At the WC level, Ba8LaYO10 [P4] (remark: doubtful: it includes the strain energy of another functional's geometry) shows an energy of mixing ΔE_mix (reference states: Ba4LaO5 and Ba4YO5, both in space group I4) of -0.634 meV/atom.